At the r2SCAN+rVV10 level, EuAgSb in P63/mmc shows a CIE L* of 76, an a* value of -4, a b* (CIELAB color) of -2 and a chroma (C*ab) of 5.

According to r2SCAN, NiRh2Zn in I-4m2 has a ⟨q_Bader⟩(Ni) of 0.08 e, a ⟨q_Bader⟩(Rh) of -0.27 e and a ⟨q_Bader⟩(Zn) of 0.45 e.